Computed values

Compound & Symmetry & Case & Theory & Remark & Result \\
\hline
Fe5Pt2Ni4Ag & Pmm2 & - & MACE-MPA-0 (machine-learned potential) & - & lowest optical phonon at the zone centre (negative if imaginary) 77.15 cm⁻¹ \\
TaNb$_{3}$As$_{2}$P$_{2}$ & No. 8 & -0.8% uniaxial strain along [010] & PET-OMat-S (machine-learned potential) & - & lowest optical phonon at the zone centre (negative if imaginary) 120.8 cm⁻¹ \\
TiSiC$_{2}$ & No. 115 & - & DFT-PBE & - & lowest optical phonon at the zone centre (negative if imaginary) 264.0 cm⁻¹ \\
TiS$_{2}$ & No. 164 & +3% biaxial strain in the (0001) plane, other dimensions held & GFN1-xTB (tight binding) & doubtful: it relaxed to a cell whose proportions differ from the given one's by over 8% & lowest optical phonon at the zone centre (negative if imaginary) 199.7 cm⁻¹ \\
γ-MgAgSb & - & +2.4% biaxial strain in the (001) plane, other dimensions held & MACE-MPA-0 (machine-learned potential) & - & lowest optical phonon at the zone centre (negative if imaginary) 96.01 cm⁻¹ \\
Hf$_{3}$Mo$_{3}$Sn$_{2}$ & No. 155 & - & SevenNet-l3i5 (machine-learned potential) & - & lowest optical phonon at the zone centre (negative if imaginary) 85.50 cm⁻¹ \\
SnPdS$_{2}$ & No. 74 & - & SevenNet-0 (machine-learned potential) & - & lowest optical phonon at the zone centre (negative if imaginary) 36.76 cm⁻¹ \\
SnSi$_{11}$ & No. 146 & - & GFN1-xTB (tight binding) & - & lowest optical phonon at the zone centre (negative if imaginary) 72.28 cm⁻¹ \\
Zn$_{3}$PAs & No. 67 & - & PET-MAD-S 1.6 (machine-learned potential) & - & lowest optical phonon at the zone centre (negative if imaginary) -44.09 cm⁻¹ \\
PbSi$_{5}$C$_{6}$ & No. 157 & - & PET-OMAD-S+D3(BJ) (machine-learned potential) & - & lowest optical phonon at the zone centre (negative if imaginary) 157.4 cm⁻¹ \\
Hf$_{3}$VC$_{2}$N$_{2}$ & No. 156 & - & PET-OMAD-S (machine-learned potential) & - & lowest optical phonon at the zone centre (negative if imaginary) 57.65 cm⁻¹ \\
PbCl2-type BaI$_{2}$ & - & +4.5% biaxial strain in the (001) plane & DFT-PBEsol & - & lowest optical phonon at the zone centre (negative if imaginary) 20.86 cm⁻¹ \\
half-Heusler GdPtSb & - & - & CHGNet 0.3.0 (machine-learned potential) & - & lowest optical phonon at the zone centre (negative if imaginary) 84.92 cm⁻¹ \\
ZrS$_{2}$ & - & sheet, -1.5% biaxial strain in its plane & DFT-r2SCAN & - & lowest optical phonon at the zone centre (negative if imaginary) 162.2 cm⁻¹ \\
ScPb2TaO6 & P4/mmm & started as P4/mmm & SevenNet-l3i5 (machine-learned potential) & - & lowest optical phonon at the zone centre (negative if imaginary) -150.1 cm⁻¹ \\
WNbSi$_{4}$ & No. 123 & - & MACE-MPA-0 (machine-learned potential) & - & lowest optical phonon at the zone centre (negative if imaginary) 130.5 cm⁻¹ \\
ZrTe$_{2}$ & - & sheet, +6% biaxial strain in its plane & DFT-PBEsol & - & lowest optical phonon at the zone centre (negative if imaginary) 98.57 cm⁻¹ \\
Cu$_{2}$NiPb & No. 225 & - & r2SCAN+rVV10 & - & lowest optical phonon at the zone centre (negative if imaginary) 113.8 cm⁻¹ \\
marcasite-type RuSb$_{2}$ & - & +1.5% biaxial strain in the (100) plane, other dimensions held & DFT-PBE & - & lowest optical phonon at the zone centre (negative if imaginary) 84.97 cm⁻¹ \\
ordered InP$_{0.5}$As$_{0.5}$ & No. 115 & - & DFT-PBEsol & - & lowest optical phonon at the zone centre (negative if imaginary) 46.16 cm⁻¹ \\
Ga2AsSb & P3m1 & - & MACE-MPA-0 (machine-learned potential) & - & lowest optical phonon at the zone centre (negative if imaginary) 51.05 cm⁻¹ \\
InI$_{3}$O$_{9}$ & No. 173 & - & DFT-r2SCAN & - & lowest optical phonon at the zone centre (negative if imaginary) 45.38 cm⁻¹; mean electronic relative permittivity 3.552; long-wavelength refractive index (mean over directions) 1.885; birefringence (extraordinary less ordinary index) -0.124 \\
Ba$_{2}$SrZr$_{3}$O$_{9}$ & No. 38 & - & rigid-ion Morse (force field) & doubtful & lowest optical phonon at the zone centre (negative if imaginary) 72.14 cm⁻¹ \\
chalcopyrite CdSiAs2 & I-42d & - & DFT-PBEsol & - & lowest optical phonon at the zone centre (negative if imaginary) 44.65 cm⁻¹ \\
Sn$_{2}$GeSe$_{6}$ & - & sheet & PET-OMat-S (machine-learned potential) & - & lowest optical phonon at the zone centre (negative if imaginary) 50.39 cm⁻¹ \\
hcp Ir & No. 194 & +2% biaxial strain in the (0001) plane, other dimensions held & DFT-r2SCAN & - & lowest optical phonon at the zone centre (negative if imaginary) 116.5 cm⁻¹ \\
ordered Ge$_{0.25}$Si$_{0.75}$ & No. 156 & - & GFN1-xTB (tight binding) & - & lowest optical phonon at the zone centre (negative if imaginary) 77.08 cm⁻¹ \\
Pb$_{5}$CdTe$_{6}$ & No. 12 & - & PET-MAD-S 1.6 (machine-learned potential) & - & lowest optical phonon at the zone centre (negative if imaginary) 26.44 cm⁻¹ \\
CuAu-ordered In$_{0.5}$Ga$_{0.5}$Sb & No. 115 & +1.6% uniaxial strain along [100] & DFT-PBEsol & - & lowest optical phonon at the zone centre (negative if imaginary) 42.51 cm⁻¹ \\
HfZrGe$_{2}$O$_{8}$ & No. 47 & - & DFT-r2SCAN & - & lowest optical phonon at the zone centre (negative if imaginary) 51.03 cm⁻¹ \\
HfCo2 & Fd-3m & at 12 GPa & DFT-r2SCAN & - & lowest optical phonon at the zone centre (negative if imaginary) 124.1 cm⁻¹ \\
KTlIn$_{2}$C$_{2}$ & No. 187 & - & DFT-PBEsol & - & lowest optical phonon at the zone centre (negative if imaginary) 33.27 cm⁻¹ \\